Computed values

Compound & System & Method & Remark & Oxygen K-edge absorption threshold shift ΔE relative to the same atom in the absence of the defect [eV] & O K-edge NEXAFS centroid shift referenced to the same atom without the defect [eV] \\
\hline
amorphous multicomponent oxide with In, Ga and Zn cations in a mole ratio of 3:1:2 & O atom (neighbours Ga at 1.87 Å (which has 4 O), In at 2.17 Å (5 O), In at 2.17 Å (5 O); 2.91 Å from the defect) at an O vacancy (charge +2; the missing O was bonded to 1 In, 1 Ga and 2 Zn; nearest metals Zn at 2.3 Å, In at 2.7 Å, Zn at 2.7 Å, Ga at 2.9 Å and Ga at 3.3 Å) & LAK with a full core hole on r2SCAN geometries & such values missed their lab check; a learned potential made the glass & -0.13 & -0.28 \\
amorphous multicomponent oxide with In, Ga and Zn cations in a mole ratio of 1:1:2 & O atom (neighbours Zn at 1.90 Å (which has 3 O), Zn at 1.98 Å (4 O), Zn at 2.00 Å (4 O), In at 2.24 Å (6 O); 2.55 Å from the defect) at an O vacancy (charge +2; the missing O was bonded to 2 In and 2 Zn; nearest metals Zn at 2.1 Å, In at 2.1 Å, In at 2.5 Å, Zn at 2.7 Å and Zn at 3.3 Å) & r2SCAN with a full core hole & such values missed their lab check; a learned potential made the glass & -0.20 & -0.05 \\